First-principles data

InO4Ta (space group I41/a, no. 88) | HSE06 | lowest optical-branch frequency at the BZ center (negative for an imaginary mode) -47.79 cm^-1
Zn2InN (space group P63/mmc), on the lattice of Mg2InN | HSE06 | calculated Eg 0.00 eV
WMoIrCo (space group Pmmm), +1.2% biaxial strain in the (001) plane | r2SCAN | unit cell dimension a 3.843 Å | b-axis lattice constant 3.851 Å | c lattice constant 3.800 Å | crystal density 15.68 g/cm³ | mean nearest-neighbor separation 2.702 Å | shortest Co–neighbor distance in the first coordination shell 2.702 Å
BaFMgSb (space group P4/nmm, no. 129) | PBEsol | shear modulus (VRH average) 25.23 GPa | E_Hill 63.15 GPa | single-crystal elastic constant C11 90.14 GPa | single-crystal elastic constant C12 19.21 GPa | single-crystal elastic constant C13 31.15 GPa
CaO6SiTe (space group P-6c2, no. 188), uniaxially strained by +4.5% along [0001] | PBEsol | lowest optical-branch frequency at the BZ center (negative for an imaginary mode) 53.45 cm^-1 | average electronic part of the relative permittivity 3.431 | mean long-wavelength refractive index 1.852 | birefringence (ne − no) -0.167
InGeSbSe4 (space group R3m), +4.5% shear strain between [11-20] and [0001] | r2SCAN+rVV10 | mean nearest-neighbor separation 2.692 Å | shortest In–neighbor distance in the first coordination shell 2.670 Å | maximum first-shell In–neighbour separation r_max 2.941 Å
AuCuRb2Se2 (space group C2/m, no. 12), uniaxially strained by +2% along [100] | DD-r2SCANH | calculated Eg 3.07 eV
Mg2SeTe (space group I-42d, no. 122), (001) plane strained biaxially by -2.4% | PBEsol | calculated Eg 2.35 eV
CuLiS4Sc2 (space group I-42m, no. 121) | PBEsol | lowest optical-branch frequency at the BZ center (negative for an imaginary mode) 74.45 cm^-1 | average electronic part of the relative permittivity 6.575 | mean long-wavelength refractive index 2.564
B2 TiRh (space group Pm-3m) | RPA@PBEsol (remark: doubtful: it includes the strain energy of another functional's geometry) | ΔHf -0.73 eV/atom; vs observed: TiRh (phase not stated): formation enthalpy = -143 kJ/mol (calorimetry at 1400 K, high-temperature mixing calorimetry)
SiF4 (space group I-43m), at 6 GPa | r2SCAN+D3(BJ) | unit cell dimension a 4.894 Å | crystal density 2.949 g/cm³ | mean nearest-neighbor separation 1.555 Å | shortest Si–neighbor distance in the first coordination shell 1.555 Å | maximum first-shell Si–neighbour separation r_max 1.555 Å; vs observed: SiF4 (body-centred cubic, I-43m) at ambient pressure: a = 5.41 Å (X-ray powder diffraction); SiF4 (cubic, I-43m) at ambient pressure: density = 2.12 g/cm³
AsGa3Sb2 (space group P3m1, no. 156), at p = 2 GPa | GAM | V/N 28.1 Å³/atom
ZnO (space group P63mc) | N12-SX | calculated Eg 2.55 eV; vs observed: ZnO (wurtzite, P63mc): band gap = 3.37 eV
Ba4PoTe3 (space group Pm-3m, no. 221), (001) plane strained biaxially by +2.4% | r2SCAN | V/N 46.6 Å³/atom
RuPt (space group P4/nmm) | r2SCAN | DOS within ~0.2 eV of EF 0.827 states/eV per atom | average Fermi velocity 5.607 10⁵ m/s | shear modulus (VRH average) 143.1 GPa | E_Hill 370.1 GPa | single-crystal elastic constant C11 588.3 GPa | single-crystal elastic constant C12 117.6 GPa
As2CaNiTi (space group I-4m2, no. 119) | r2SCAN | DOS within ~0.2 eV of EF 0.196 states/eV per atom
AuCsPRb (space group P21/m, no. 11) | r2SCAN+D3(BJ)-ATM | electron band mass 0.38 mₑ
CdHgSeTe (space group R3m, no. 160), (0001) plane strained biaxially by +1% | r2SCAN | lowest optical-branch frequency at the BZ center (negative for an imaginary mode) 19.62 cm^-1
Nb5Ni (space group Cmmm) | WC | calculated Eg 0.00 eV
IO2PbSb (space group I4mm, no. 107) | HSE06 | unit cell dimension a 3.920 Å | c lattice constant 13.99 Å | crystal density 7.536 g/cm³ | mean nearest-neighbor separation 2.487 Å
TaNbGe (space group Fmmm), +2% uniaxial strain along [001] | r2SCAN+D3(BJ)+SOC | calculated Eg 0.00 eV
Ir3Re (space group P63/mmc, no. 194) | r2SCAN | crystal density 22.23 g/cm³ | mean nearest-neighbor separation 2.695 Å | unit cell dimension a 5.487 Å | c lattice constant 4.371 Å | average Re-site bond length (12 nearest neighbors) 2.719 Å
HfO3Sn (space group R3m, no. 160), relaxed from R3c | rSCAN | ΔE relative to R3m 0.17 meV per atom
2H-Se2W (space group P63/mmc, no. 194), uniaxially strained by -1% along [11-20] | LDA | calculated Eg 0.94 eV; vs observed: unstrained Se2W (P63/mmc): band gap = 1.2 eV (indirect)
BaPdSr3 (space group I4mm, no. 107) | PET-OMat-S (machine-learned potential) | single-crystal elastic constant C44 6.50 GPa | ν_VRH 0.254 | longitudinal sound speed in the polycrystalline material 2.639 km/s | isotropic aggregate VS 1.515 km/s | θD^el 137.5 K
AsGa4NP2 (space group R3m, no. 160) | PET-OMat-S (machine-learned potential) | V/N 19.2 Å³/atom
Y2SSe2 (space group R-3m), on the lattice of Bi2SSe2 | rVV10 (remark: without LO-TO splitting) | highest Γ-point phonon frequency 241 cm^-1
AlGaN2 (space group P4/mmm, no. 123), uniaxially strained by +3% along [100], zero transverse strain | SCAN0 | calculated Eg (direct) 4.070 eV
CdH6Pt (space group R-3, no. 148) | mBEEF | ΔHf 0.08 eV/atom
MnZn3Te4 (space group P-42m), -0.8% biaxial strain in the (110) plane | HSE06 | V/N 29.6 Å³/atom
MgSiTe4Tl2 (space group I-42m, no. 121), uniaxially strained by -3% along [100] | HSE06 | calculated Eg (direct) 1.149 eV | E(ε) − E(0) 2.379 meV per atom | tension-positive uniaxial stress -0.805 GPa
PtSnSeS2 (space group C2/m), -2.25% biaxial strain in the (010) plane, other dimensions held | r2SCAN+rVV10 | E(ε) − E(0) 4.282 meV per atom | average in-plane stress (tensile positive) -1.357 GPa